TiPtNiZn in #119, substitutional niobium on the titanium site (Nb_Ti), substitution level 1/8 by r2SCAN meta-GGA → DOS near EF (about ±0.4 eV) 0.657 states/eV per atom
MnAl5(10-10) slab in #189, thickness t = 4.0 Å by r2SCAN+rVV10 (remark: doubtful) → work function 4.14 eV
Sr2Pd5Au5 in #47, substitutional indium on the gold site (In_Au) (12-fold site), substitution level 1/10 by DFT (PBEsol) → DOS near EF (about ±0.4 eV) 0.423 states/eV per atom
Fe5Co4Ni in #83, neutral nickel antisite on the cobalt site (Ni_Co), cell size N_atoms = 30 by DFT (PBEsol) → average outward relaxation of the first-neighbor shell around the defect 0.022 Å, greatest distance moved by any host atom 0.094 Å
Mg4GaSn5(110) slab in #123, thickness t = 9.4 Å by WC → work function 3.77 eV
V-phase Sc2AlSi2, neutral interstitial boron (B_i), 30-atom cell, μi = μi(pure element) by r2SCAN meta-GGA → ΔEf 0.98 eV
Pb2Cd2SSe3 in P1, neutral O interstitial, 32-atom cell, from the pure elements by SevenNet-0 (machine-learned potential) → ΔEf -0.38 eV
ScRhNiZn in #216 by HSEsol → DOS near EF (about ±0.4 eV) 0.369 states/eV per atom
Cd3Zn3Se5Te in #156, substitutional gold on the zinc site (Au_Zn) (site 2 of 3), substitution level 1/12 by DD-r2SCANH → calculated highest occupied to lowest unoccupied eigenvalue gap 0.000 eV
Li3IrO4 in #2 by AM05 → maximum local spin moment 0.972 Bohr magnetons
Hf6In2S in #225 by r2SCAN+D3(BJ) → mean atomic volume 21.2 Å^3/atom
HfZr6Ti5Fe2Se4 in Cm by mBEEF (remark: doubtful: it includes the strain energy of another functional's geometry) → formation energy -0.60 eV/atom